Relaxed structures from a DFT study of the aqueous cleavage of the Si-O bond of SiF3-OPO(OH)2 (a cluster model of phosphosilicate glass) by HF with H3O⁺; 3 further explicit waters, its parts already together

They can include metastable forms and fragments. Learned potentials proposed many of the starting structures.

An intermediate (4 F, 12 H, 8 O, 1 P and 1 Si atoms, charge +1, singlet), relaxed in B3LYP-D4 in a continuum of water:
26
pbc="F F F"
O -2.081 -1.886 -0.233
P -0.795 -1.085 -0.413
O -0.462 -1.213 -1.914
O 0.292 -1.695 0.507
O -0.94 0.417 -0.086
Si -1.04 1.568 1.141
F -0.083 2.6 0.177
F 0.109 1.603 2.283
F -2.227 2.666 1.097
F -1.981 0.563 2.1
O 1.362 0.304 -2.973
O -3.113 -1.977 2.022
O 2.108 1.594 -0.845
O 2.506 -0.355 0.829
H 0.255 -0.62 -2.322
H 1.169 -1.198 0.627
H 2.084 -0.213 -3.371
H 3.311 -0.871 0.653
H -2.539 -1.958 0.726
H 1.013 0.864 -3.689
H -4.082 -2.042 1.984
H -2.919 -1.074 2.34
H 1.841 1.133 -1.712
H 1.297 2.059 -0.497
H 2.587 -0.043 1.747
H 2.327 0.857 -0.178

The products' complex (4 F, 12 H, 8 O, 1 P and 1 Si atoms, charge +1, singlet), relaxed in B3LYP-D4 in a continuum of water:
26
pbc="F F F"
O 0.129 2.613 2.756
P 0.278 1.713 1.49
O 1.704 1.938 0.938
O -0.833 2.289 0.587
O 0.107 0.221 1.772
Si -0.229 -2.463 -1.061
F -1.737 -1.935 -1.521
F 1.323 -2.834 -0.598
F -0.812 -2.951 0.384
F -0.196 -3.567 -2.245
O -1.169 1.213 -1.748
O 0.322 -0.848 -1.326
O 2.616 0.156 -0.718
O -2.077 -0.932 1.937
H 2.085 1.247 0.297
H -0.974 1.879 -0.332
H 0.742 2.436 3.493
H -0.86 -0.228 1.839
H -0.298 -0.071 -1.55
H -2.1 1.01 -1.946
H 1.262 -0.52 -1.108
H -2.794 -0.456 1.487
H -0.859 1.778 -2.477
H 3.084 0.537 -1.481
H -1.954 -1.759 1.433
H 3.241 -0.464 -0.303

An intermediate (4 F, 12 H, 8 O, 1 P and 1 Si atoms, charge +1, singlet), relaxed in B3LYP-D4 in a continuum of water:
26
pbc="F F F"
O -1.375 1.925 -0.085
P -0.388 1.405 0.895
O -0.965 0.234 1.808
O 0.037 2.588 1.84
O 0.853 0.755 0.248
Si 2.442 0.065 0.851
F 3.891 -0.544 1.399
F 3.169 0.932 -0.305
F 2.162 0.789 2.284
F -1.455 -1.419 -1.883
O -3.013 0.419 -1.251
O -0.636 -2.114 0.379
O 0.408 0.066 -2.322
O 1.832 -1.443 0.495
H -1.75 0.458 2.341
H 0.75 2.378 2.473
H -2.441 -0.375 -1.562
H -3.381 0.859 -2.039
H -2.36 1.081 -0.774
H 0.368 -1.899 0.377
H -0.999 -1.89 -0.553
H -1.018 -1.444 0.997
H -0.391 -0.62 -2.194
H 0.647 0.389 -1.406
H 2.431 -2.187 0.671
H 1.18 -0.407 -2.684

An intermediate (4 F, 12 H, 8 O, 1 P and 1 Si atoms, charge +1, singlet), relaxed in B3LYP-D4 in a continuum of water:
26
pbc="F F F"
O -0.71 1.414 -0.772
P -0.2 1.277 0.636
O -1.361 1.098 1.681
O 0.603 2.591 0.956
O 0.672 0.038 0.862
Si 2.429 -0.377 1.064
F 4.033 -0.786 1.277
F 2.565 0.855 2.117
F 1.932 -1.808 1.64
F -3.047 -1.677 -0.155
O -2.976 0.481 -1.424
O -0.947 -2.308 0.736
O 0.947 0.317 -2.419
O 2.63 -0.146 -0.577
H -2.072 1.764 1.647
H 1.079 2.605 1.808
H -3.033 -0.416 -0.936
H -2.997 0.309 -2.385
H -2.059 0.894 -1.187
H -0.343 -1.539 0.83
H -2.091 -1.952 0.264
H -1.05 -2.679 1.629
H 0.587 -0.51 -2.79
H 0.209 0.772 -1.878
H 3.533 -0.288 -0.907
H 1.67 0.072 -1.717
